Computed values

Zr6CN5 (space group P-3m1, No. 164) was studied in r2SCAN meta-GGA, where its DOS within ~0.4 eV of EF equals 0.287 states/eV per atom.

Within r2SCAN meta-GGA, neutral Ge on the Si site (site 4 of 5) in ordered TiGe0.25Si1.75 (space group C2, No. 5) (24-atom cell) is found to have a DOS within ~0.4 eV of EF of 0.344 states/eV per atom.

Within DFT-LDA, HfReS2Se2 (space group P-6m2, No. 187) is found to have a DOS within ~0.4 eV of EF of 0.429 states/eV per atom.

Within revTPSS, MnFe2Ni9 (space group P4/mmm, No. 123) is found to have a DOS within ~0.4 eV of EF of 0.705 states/eV per atom, a spin polarization near the Fermi level of -39.65 % and a maximum local spin moment of 3.384 μ_B.

A 2D slab of ordered HfS0.75TeSe0.25 was studied in GGA-PBE, where its DOS within ~0.4 eV of EF equals 0.147 states/eV per atom and its mixing energy relative to isostructural Hf4S3Se5 and Hf4S3Te5 sheets equals -0.371 meV/atom.

Within GGA-PBEsol, an As substitutional on Si in WGeSi (space group I4mm, No. 107) (1 in 9) is found to have a DOS within ~0.4 eV of EF of 0.219 states/eV per atom.

jacutingaite (Pt2HgSe3) was studied in DFT-LDA, where its DOS within ~0.4 eV of EF equals 0.172 states/eV per atom.

Within r2SCAN meta-GGA, HfZr2N3 (space group P-3m1, No. 164) is found to have a DOS within ~0.4 eV of EF of 0.314 states/eV per atom.

Neutral Si on the Sn site (site 2 of 4) in Sn2Si5 (space group R3m, No. 160) (42-atom cell) was studied in r2SCAN meta-GGA, where its DOS within ~0.4 eV of EF equals 0.040 states/eV per atom.

Within GGA-PBEsol, TaFeP (space group Pnma, No. 62) is found to have a DOS within ~0.4 eV of EF of 0.436 states/eV per atom.

The neutral Cu vacancy (site 2 of 3) in AuCuSn2 (space group R3, No. 146) (24-atom cell) was studied in revPBE, where its DOS within ~0.4 eV of EF equals 0.379 states/eV per atom.

Within GGA-PBE, a neutral Mn vacancy (next to 4 Mn and 4 Si) in Mn3Si (space group Fm-3m) (32-atom cell) (remark: doubtful) is found to have a DOS within ~0.4 eV of EF of 0.779 states/eV per atom, a spin polarization near the Fermi level of 83.80 %, a total magnetization of the cell of 7.021 μ_B and a maximum local spin moment of 2.631 μ_B.